Q: What does HSE06+D3(BJ) give for Eu2GaAl (R3m)?
A: The net moment is 3.85 μB/atom.

Q: What does BLYP give for orthorhombic FeMn2Ni4Pt2 (No. 71) (remark: not the ground state)?
A: The net moment is 1.12 μB/atom.

Task: estimate the DSH result for ZnMnO3 (R-3).
Answer: net moment 0.60 μB/atom

Q: What does PBEsol give for cubic Co3Mo (No. 221)?
A: The net moment is 0.11 μB/atom.

Q: What does HSE06 give for tetragonal CrCuGa2Rh4 (No. 123) (at a pressure of 2.5 GPa)?
A: The net moment is 0.00 μB/atom.

Q: What does PBEsol give for trigonal Ce2O2S (No. 164)?
A: The net moment is 0.40 μB/atom.

Task: estimate the LDA+SOC result for tetragonal InNi2Pd (No. 123).
Answer: net moment 0.12 μB/atom

Task: estimate the EV93 result for tetragonal Ca4FeN2NiPt2 (No. 139) ((001) plane strained biaxially by -0.8%).
Answer: net moment 0.19 μB/atom

Q: What does MS-B86bl give for CrCu3Se4 (P-43m)?
A: The net moment is 0.13 μB/atom.

Q: What does BLYP give for Sc3CoNi2 (P4/mmm)?
A: The net moment is 0.07 μB/atom.

Q: What does LDA give for rhombohedral Br6K2Mo (No. 148)?
A: The net moment is 0.22 μB/atom.

Task: estimate the PBEsol result for orthorhombic Ca2FeO3 (No. 71) (remark: not the ground state; doubtful: it relaxed to a cell whose proportions differ from the given one's by over 8%).
Answer: net moment 0.00 μB/atom

Task: estimate the PBEsol result for monoclinic MgMn5SSe5 (No. 8) (in the Ca5MgSSe5 lattice).
Answer: net moment 2.08 μB/atom

Task: estimate the r2SCAN+SOC result for cubic CdCoNiPb (No. 216).
Answer: net moment 0.42 μB/atom

Q: What does PBEsol give for orthorhombic B2CoFe3 (No. 42)?
A: The net moment is 0.99 μB/atom.

Q: What does r2SCAN give for cubic Gd3SSc (No. 221)?
A: The net moment is 4.92 μB/atom.

Q: What does PBEsol+SOC give for tetragonal Fe2Na2OTe2 (No. 139)?
A: The net moment is 1.13 μB/atom.

Q: What does r2SCAN+SOC give for monoclinic Cd2Cl4I2Mn (No. 12)?
A: The net moment is 0.56 μB/atom.

Q: What does PBEsol+U give for zircon-type DyO4V?
A: The net moment is 0.83 μB/atom.

Q: What does HSE06 give for monoclinic Cr3Rb3S5Se (No. 8)?
A: The net moment is 0.75 μB/atom.

Q: What does vdW-DF-cx give for trigonal Co3Fe2Ge (No. 164)?
A: The net moment is 1.65 μB/atom.

Task: estimate the PBEsol result for rhombohedral CrF6Y (No. 148) (-4.5% biaxial strain in (0001), no Poisson relaxation).
Answer: net moment 0.38 μB/atom

Q: What does HSE06 give for Sc2TiCu3 (Cmmm) (on the lattice of Sc2TiPd3)?
A: The net moment is 0.34 μB/atom.

Q: What does WC give for trigonal Co5Pd (No. 164) (at a pressure of 5 GPa)?
A: The net moment is 1.43 μB/atom.

Q: What does HSE06 give for monoclinic CoFe2Pt3 (No. 12)?
A: The net moment is 1.75 μB/atom.

Q: What does HISS give for Ca3VO4 (Cmmm) (remark: not the ground state)?
A: The net moment is 0.38 μB/atom.

Q: What does PBEsol0 give for monoclinic I6Mn2Pb (No. 12)?
A: The net moment is 1.11 μB/atom.

Q: What does PBEsol give for tetragonal CrMn2Ni (No. 123) (remark: doubtful)?
A: The net moment is 1.05 μB/atom.

Task: estimate the r2SCAN+rVV10 result for ZrV2N3 (P4/mmm).
Answer: net moment 0.57 μB/atom

Task: estimate the r2SCAN result for Sc3CoPt2 (P4/mmm).
Answer: net moment 0.14 μB/atom

Q: What does r2SCAN-L give for orthorhombic Cu4Ni2PtRh (No. 42)?
A: The net moment is 0.22 μB/atom.

Task: estimate the HSE12s result for trigonal IrMoO6Ru (No. 156) ((0001) plane strained biaxially by +1%).
Answer: net moment 0.17 μB/atom